Computed values

1. Cu(NH3)2Cl2 (space group No. 63): r2SCAN+rVV10 stiffness coefficient c44 10.4 GPa, stiffness coefficient c55 10.8 GPa, stiffness coefficient c66 15.2 GPa
2. Li3Fe2(PO4)3 (space group R-3): r2SCAN+U stiffness coefficient c11 182 GPa, stiffness coefficient c12 69.5 GPa, stiffness coefficient c13 69.2 GPa, stiffness coefficient c33 133 GPa, stiffness coefficient c44 57.6 GPa, stiffness coefficient c14 -5.7 GPa